- gas-phase oxidative addition Pt(CH3)2(cod) + HI → PtH(CH3)2(cod)I, cod: 1,5-cyclooctadiene: PBE0-D3(BJ)//ωB97X-D3(BJ) (remark: the same calculation in ωB97M-V missed its lab check on transition metals' reaction enthalpies; a species has a lower, rearranged form; the path may end in a higher isomer of the product) reaction enthalpy at 298 K -38.6 kJ/mol
- the gas-phase reaction SiMe(NMe2)3 + NH3 → SiMe(NH2)(NMe2)2 + HNMe2: ωB97M-V//PBE0-D3(BJ) (remark: not checked against measurements) reaction enthalpy at 298 K 6.0 kJ/mol, Gibbs energy of reaction at 298 K and 1 bar -3 kJ/mol, Gibbs energy of reaction at 500 K and 1 bar -10 kJ/mol, Gibbs energy of reaction at 700 K and 1 bar -18 kJ/mol